Computed values

compound & symmetry & functional & result \\
\hline
monoclinic LaYCu$_{2}$O$_{4}$ & No. 12 & SevenNet-0 (machine-learned potential) & min. optical phonon freq. at Γ (imag. as negative) 76.46 1/cm \\
rhombohedral Rb$_{4}$MnNi$_{3}$F$_{12}$ & No. 166 & DFT (r2SCAN) & largest local magnetic moment (spin contribution) 4.570 μB \\